Simulation summary

- Mn₂CoZnF₈ (P2/m): HSEsol (remark: doubtful: it includes the strain energy of another functional's geometry) energy of mixing from Co3ZnF8 and Mn3ZnF8 in the P2/m structure 2.482 meV/atom